Compound & Space group & System & Functional & Calculated E$_{g}$ [eV] \\
\hline
S4 Se4 Ta1 W3 & P3m1 & uniaxial strain ∥ [1$\bar{1}$00]: -1.5%, transverse dimensions constant & PBE+D3(BJ) & 0.00 \\
C1 Mo4 N3 Zr8 & P$\bar{3}$m1 & - & r2SCAN+SOC & 0.00 \\